Relaxed structures from a DFT study of the gas-phase abstraction Ru(MeCp)2 + Cl → Ru(cyclo[C(CH2)CHCHCHCH])(MeCp) + HCl

They can include metastable forms and fragments. Learned potentials proposed many of the starting structures.

The reactants' complex (12 C, 1 Cl, 14 H and 1 Ru atoms, doublet), relaxed in ωB97X-D3(BJ):
28
pbc="F F F"
Ru 0.133 0.124 0.121
C 0.607 0.623 -3.156
H 1.659 0.302 -3.164
H -0.031 -0.25 -3.357
H 0.466 1.362 -3.962
C 0.242 1.217 -1.83
C -1.093 1.408 -1.328
H -1.997 1.068 -1.824
C -1.028 2.008 -0.049
H -1.874 2.261 0.587
C 0.357 2.24 0.247
H 0.748 2.712 1.148
C 1.134 1.771 -0.864
H 2.219 1.81 -0.953
C -1.849 -1.779 2.032
H -1.844 -2.644 2.715
H -2.426 -2.038 1.134
H -2.345 -0.941 2.543
C -0.45 -1.411 1.642
C 0.362 -2.089 0.668
H 0.023 -2.909 0.04
C 1.623 -1.454 0.588
H 2.443 -1.73 -0.073
C 1.629 -0.389 1.55
H 2.463 0.281 1.756
C 0.357 -0.382 2.213
H 0.047 0.3 3.005
Cl -1.574 -1.471 -1.428
